Simulation summary

We ran RPBE on r2SCAN+rVV10 geometries on a short-circuited NiSi2(001)/AlN(0001)/NiSi2(001) capacitor with a wurtzite film and Ni-terminated electrodes (8 cation planes thick, fluorite-type NiSi2 strained to fit the film, abrupt single-domain model) (remark: not checked against measurements; an electrode reconstructed) and found that its out-of-plane electric field in the film (negative when opposite to the polarization) is -3.9 MV/cm.
When a Zn atom (bonded to 4 O at 1.92 to 2.20 Å) in amorphous In-Ga-Zn oxide (In:Ga:Zn = 1:3:2) (defect-free, quenched sample 1) is calculated with r2SCAN with semicore states (remark: such values missed their lab check; a learned potential made the glass), the ⁶⁷Zn NMR quadrupolar coupling parameter C_Q is 29.2 MHz.
We ran r2SCAN ΔSCF on HSE06 geometries on a Si atom (bonded to 3 N at 1.76 to 1.82 Å and 1 Si at 2.38 Å; 1.6 Å from the defect's centre; 6.0 Å into the amorphous Si3N4 from the interface) at an N vacancy (charge -1; 4.6 Å into the amorphous Si3N4 from the interface) in a stack of SiO2/Si3N4 interface (remark: atoms' shifts narrowly missed their lab check; one small model of the interface; the frozen core made Si's shifts 12% too large in test molecules) and found that its Si 2p chemical shift from the average binding energy in the bulk-like region of the amorphous Si3N4 in the absence of the defect is -1.17 eV.
We ran DFT-r2SCAN on the I2 stacking fault on (0001) in CdS (P63mc) and found that its expansion normal to the fault plane is 0.011 Å and its change in electron potential energy across the fault in the direction of the cation face is -0.079 eV.
We ran DFT-PBEsol on silicon (Si) (No. 227) (in tension along [221], other stresses relaxed) and found that its true axial stress σt under 1% tensile strain is 1.65 GPa, its true axial stress σt under 2.5% tensile strain is 4.04 GPa, its true axial stress σt under 5% tensile strain is 7.71 GPa, its true axial stress σt under 7.5% tensile strain is 11.0 GPa, its true axial stress σt under 10% tensile strain is 13.7 GPa and its true axial stress σt under 12.5% tensile strain is 15.9 GPa.
When Cl at the Σ7 (321)[-111] symmetric tilt grain boundary in bcc Mo (one solute atom per 0.93 nm²) is calculated with DFT-PBEsol (remark: only its sign in r2SCAN was checked against measurements), the change in Griffith work of interfacial separation per solute atom (Rice-Wang, negative if embrittling), solute at the energetically preferred site on either fracture surface is -4.02 eV.
When the reaction CH3CC* → CH2CC* + H* on Al-terminated Al3Ta(110) is calculated with rev-vdW-DF2 (remark: not checked against measurements), the ΔE of reaction with adsorbates at infinite separation is 0.55 eV.
We ran RPBE//r2SCAN+rVV10 on the reaction N(g) → N(surface) on initially bare NiAl(110), after adsorbing 1.1 N per nm² (0.92 nm² cell) (remark: r2SCAN+rVV10 missed its lab check) and found that its mean energy of reaction for building up this coverage from zero is -4.85 eV.
We ran transition-state theory on ωB97M(2)//PBE0-D3(BJ) on the gas-phase reaction MgEt2 → MgHEt + C2H4 (remark: not checked against measurements) and found that its lg(k∞/s⁻¹) at T = 200 °C is -3.3, its lg(k∞/s⁻¹) at T = 300 °C is -0.5 and its lg(k∞/s⁻¹) at T = 400 °C is 1.5.
We ran ωB97X-D3(BJ) on the metathesis reaction Al(CH3)2Cl(g) + SiH3N(CH3)2(g) → Al(N(CH3)2)(CH3)Cl(g) + SiH3CH3(g) and found that its ΔS‡(298 K, 1 bar) relative to separated reactants on the singlet surface is -219.4 J/(mol K) and its zero-point vibrational energy contribution to the enthalpy of activation from separated reactants along the singlet path is 12.6 kJ/mol.
When Al(CH3)2Cl* dissociation into Al(CH3)Cl* and CH3* on Ni(111) is calculated with harmonic transition-state theory on rev-vdW-DF2 (remark: this method missed its lab check on barriers; a bond is so stretched that an adsorbate may be little more than its pieces; a pose with a barely broken bond is lower; it probably has a faster way to split), the log₁₀ of the forward rate constant kf (s⁻¹) at 200 °C is 12.5, the log₁₀ of the forward rate constant kf (s⁻¹) at 300 °C is 12.5 and the log₁₀ of the forward rate constant kf (s⁻¹) at 400 °C is 12.4.
When a short-circuited TiN(110)/Hf0.5Zr0.5O2(001)/TiN(110) capacitor with a ferroelectric Pca2_1 film (8 cation planes thick, ordered alloy, rock-salt TiN strained to fit the film, abrupt single-domain model, polarization counted from cubic fluorite) is calculated with r2SCAN+rVV10 (remark: not checked against measurements), the out-of-plane electric field in the film (negative when opposite to the polarization) is -6.3 MV/cm.
We ran B2GP-PLYP-D3(BJ)//ωB97X-D3(BJ) on the As(OH)2 + O channel of gas-phase AsO(OH)2 dissociation (remark: not checked against measurements) and found that its bond dissociation energy D_0 is 3.47 eV.
We ran B3LYP-D4/C-PCM on the second transition state in the aqueous cleavage of the Si-O bond of Si(OH)3-OSi(OH)3 (a cluster model of SiO2) by F⁻ (2 further explicit waters, etchant at 1 mol/L, associative path; at this point: Si-O breaks) and found that its length of the Si–O bond to the leaving group is 2.411 Å and its imaginary frequency magnitude is 84 cm^-1.
We ran r2SCAN-D4//ωB97X-D3(BJ) on the gas-phase dissociative electron attachment e⁻ + SiPhCl2 → SiPhCl⁻ + Cl (remark: not checked against measurements) and found that its thermochemical threshold Eth(0 K) is 2.12 eV.
When bulk solid Mo(C5H5)(CO)3H (molecular crystal, space group P21/c, 4 formula units per primitive cell) is calculated with r2SCAN+rVV10//rev-vdW-DF2 (remark: the same calculation in rev-vdW-DF2 missed its lab check on differences between like compounds; melting and decomposition are ignored), the vapour pressure at 0 °C expressed as log₁₀(p/Pa) is -1.1, the vapour pressure at 25 °C expressed as log₁₀(p/Pa) is 0.3, the vapour pressure at 50 °C expressed as log₁₀(p/Pa) is 1.5, the vapour pressure at 100 °C expressed as log₁₀(p/Pa) is 3.3 and the T_sub(P_vap = 1 Torr) is 339 K.
When a free-standing (112) film of 5 cation layers cut from tetragonal (P42/nmc) ZrO2 (indexed on a 3.6 × 3.6 × 5.2 Å cell, bare, held to its symmetry) is calculated with r2SCAN+rVV10 (remark: not checked against measurements; keeps its phase only while its symmetry is held), the out-of-plane distance between metal-ion layers 1 and 2, numbered from each free surface and averaged over the two is 1.475 Å and the out-of-plane distance between metal-ion layers 2 and 3, numbered from each free surface and averaged over the two is 1.942 Å.
We ran DFT (LDA) on Y/Ta co-substituted Pca2₁ Hf0.5Zr0.5O2 (Y on 6.25% of cation sites, Ta on 6.25% of cation sites) (stress-free, one quasi-random Hf14Zr14Y2Ta2O64 cell, single domain, axis 1 the long one and 3 along the polarization as counted from fluorite) (remark: not checked against measurements) and found that its stiffness tensor element c11 is 406 GPa, its stiffness tensor element c22 is 400 GPa, its stiffness tensor element c33 is 380 GPa, its stiffness tensor element c23 is 136 GPa, its stiffness tensor element c13 is 131 GPa and its stiffness tensor element c12 is 167 GPa.
We ran PBEsol ΔSCF on r2SCAN geometries on an O atom (bonded to 3 Hf at 2.13 to 2.18 Å and 1 La at 3.04 Å; bonded to the added La; 4.8 Å into the amorphous HfO2 from the electrode's outer plane) at La on Hf's site (2.9 Å into the amorphous HfO2 from the electrode's outer plane) in a stack of sandwich of non-crystalline HfO2 between TiN(001) slabs (oxygen content raised by 5.2 atoms per nm²) (remark: atoms' shifts narrowly missed their lab check; one small model of the interface; the stack has a lower, rebuilt form; includes a wider rearrangement of the stack; atoms move off their sites; the oxide's binding energies are probably too high) and found that its oxygen 1s photoelectron binding energy Eb below the Fermi level, calibrated to one experimental reference line is 530.33 eV.
When S on N's site in beta-Si3N4 (P63/m) (in its lowest form at each charge) is calculated with DFT-r2SCAN (remark: a doubtful state; not checked against measurements), the (−/+) CTL above the VBM is 3.28 eV, the dε(+1/-1)/dP, referenced to the VBM is -4 meV/GPa and the pressure coefficient of the depth of the (+1/-1) charge transition level below the conduction band edge is 19 meV/GPa.
We ran CCSD(T)//PBE0-D3(BJ) on the gas-phase reaction MoHCl3(NCMe)2 → MoCl2(NCMe)2 + HCl (NCMe: acetonitrile) (remark: not checked against measurements; the products need a change of spin) and found that its enthalpy of activation, ΔH‡, at T = 298 K for one step is 149.4 kJ/mol.
When an O atom (bonded to 3 In; 3.94 Å from the defect) at interstitial H (charge +1; as a hydroxyl; nearest metals Ga at 2.5 Å, Ga at 2.5 Å, Ga at 2.7 Å, Ga at 2.8 Å and Ga at 3.1 Å) in amorphous In-Ga-O with In:Ga = 1:5 is calculated with DFT-r2SCAN (remark: not checked against measurements; a learned potential made the glass; without the cell's charged background, about 0.2 eV higher per unit of positive charge; with the core hole its sign may differ), the initial-state O 1s core-level shift (CLS) from the mean O binding energy in the defect-free film is 0.10 eV and the ΔEB(O 1s, initial state) with respect to the same site in the defect-free cell is 0.07 eV.
When gaseous CoF2Cl (name: chlorodifluorocobalt) is calculated with PBE0-D3(BJ)//ωB97X-D3(BJ) (remark: not checked against measurements; a ground state's spin is unsure), the adiabatic IP is 11.85 eV.
When the reaction Ru(EtCp)2 → C14H17Ru* + H* (by C-H scission; Ru(EtCp)2 = bis(ethylcyclopentadienyl)ruthenium) at a full inhibitor layer of C6H6 (bound by C6H6 → C6H6*; 2.5 per nm²) on bare Ru(0001) slab (1.57 nm² cell, gas at 10 Pa) is calculated with transition-state theory on optB88-vdW//r2SCAN+rVV10 (remark: not checked against measurements; assumes that the H is carried off; includes a rearrangement of the surface; the inhibitors move aside, over an unknown barrier; with estimated vibrations), the log10(net TOF / s⁻¹) at 150 °C, without competing reactions is -6.7, the log10(net TOF / s⁻¹) at 250 °C, without competing reactions is -5.7 and the log10(net TOF / s⁻¹) at 350 °C, without competing reactions is -5.0.
When the reaction O-H* + Hf(MeCp)2Me2 → O-Hf(MeCp)Me2* + MeCpH (Hf(MeCp)2Me2 = dimethylbis(methylcyclopentadienyl)hafnium) at a full inhibitor layer of butanethiol (bound by BuSH + OH* → C4H9S* + H2O; 3.3 per nm²), less one molecule per cell, on amorphous HfO2 surface with an OH density of 6.7 nm⁻² (1.19 nm² cell) is calculated with rev-vdW-DF2//r2SCAN+rVV10 (remark: not checked against measurements; one patch of a glass that a learned potential made), the adsorbed-product state energy with respect to the isolated reactants is -0.85 eV.
When hexagonal rhenium diboride (r2SCAN structure) is calculated with PBEsol + Boltzmann transport with a constant mean free path (remark: the same calculation in r2SCAN missed its lab check; the mean Hall coefficient's sign depends on the scattering that is assumed; so anisotropic that a polycrystal's value can lie far from the mean), the ordinary low-field Hall coefficient RH for B ∥ a at 295 K (negative for electrons) is 1.74 ×10⁻¹⁰ m³/C, the low-field ordinary RH (295 K, H ∥ c) is -1.87 ×10⁻¹⁰ m³/C and the low-field ordinary Hall constant at 295 K, averaged over field directions (positive if hole-like) is 0.534 ×10⁻¹⁰ m³/C.
We ran HSE06-D3(BJ)//r2SCAN+rVV10 on HfCl4 adsorbed on a full inhibitor layer of butanethiol (bound by BuSH + OH* → C4H9S* + H2O; 3.1 per nm²), less one molecule per cell, on amorphous Ta2O5 with 4.7 OH per nm² (1.27 nm² cell) (remark: not checked against measurements; includes a rearrangement of the surface; one patch of a glass that a learned potential made; the slab has a lower form) and found that its ΔE_ads for the molecularly adsorbed state (negative = stable) is -2.05 eV.
We ran rev-vdW-DF2 with spin-orbit coupling on antiparallel bilayer PtSe2 with AbC AcB stacking (sites lettered from the bottom, anions in capitals, doped by two symmetric gates, carriers at 300 K, atoms held fixed) (remark: not checked against measurements) and found that its fraction of holes in layer 1 from the bottom at p = 3×10¹³ cm⁻² is 0.53, its fraction of holes in layer 2 from the bottom at p = 3×10¹³ cm⁻² is 0.47, its fraction of holes in layer 1 from the bottom at p = 1×10¹³ cm⁻² is 0.54, its fraction of holes in layer 2 from the bottom at p = 1×10¹³ cm⁻² is 0.46, its fraction of holes in layer 1 from the bottom at p = 0.3×10¹³ cm⁻² is 0.54 and its fraction of holes in layer 2 from the bottom at p = 0.3×10¹³ cm⁻² is 0.46.
We ran DFT-r2SCAN on the O atom (of those within 4 Å) whose 1s level changes most at an O vacancy holding one H (charge -1; with two electrons trapped on metals) in amorphous In-Ga oxide (In:Ga = 3:1) (remark: such values missed their lab check; a learned potential made the glass; most sites may ionize in a larger cell; some sites include a lasting rearrangement of the glass; most sites are probably less stable than at charge +1) and found that its ¹⁷O NMR quadrupolar coupling magnitude abs(C_Q), averaged over 9 sites is 4.09 MHz, its minimum magnitude of the ¹⁷O quadrupolar coupling constant C_Q over 9 sites is 2.27 MHz, its 9-site maximum of the magnitude of C_Q = eQV_zz/h for O-17 is 5.67 MHz, its variability (1 SD) in the magnitude of the ¹⁷O QCC (C_Q) across 9 sites is 1.21 MHz, its ¹⁷O NMR quadrupolar coupling magnitude abs(C_Q), averaged over the 4 sites with 2 O–In and 1 O–Ga bonds each is 4.44 MHz and its size of the quadrupole coupling C_Q of ¹⁷O (mean over the 4 sites where it's bonded to 3 In) is 4.18 MHz.
We ran r2SCAN + Boltzmann transport with a constant mean free path on Rh3YB2 (No. 191) (r2SCAN structure) (remark: not checked against measurements) and found that its transverse orbital magnetoresistance Δρ/ρ at Bλ = 100 T nm (averaged over three axes) is 1.3 %, its transverse orbital magnetoresistance Δρ/ρ at Bλ = 1000 T nm (averaged over three axes) is 46 %, its longitudinal orbital MR ratio [ρ(B) − ρ(0)]/ρ(0) at Bℓ = 100 T nm, three-axis mean is 0.55 % and its longitudinal orbital MR ratio [ρ(B) − ρ(0)]/ρ(0) at Bℓ = 1000 T nm, three-axis mean is 14 %.
We ran r2SCAN-D4//ωB97X-D3(BJ) on the gas-phase silylation reaction Al(CH3)3 + SiH2Cl2 → Al(SiHCl2)(CH3)2 + CH4 (remark: not checked against measurements) and found that its ΔH‡(298 K) relative to separated reactants on the singlet surface is 96.0 kJ/mol.
We ran TASK on r2SCAN geometries on 3C-SiC (F-43m) with Ge on 6.25% of the C sites (3.0×10²¹ cm⁻³) (periodic array of neutral dopants, at the undoped r2SCAN lattice, no spin-orbit coupling) (remark: not checked against measurements) and found that its free-carrier-to-dopant ratio n_free/N_dop (carriers in host bands) is 0.00.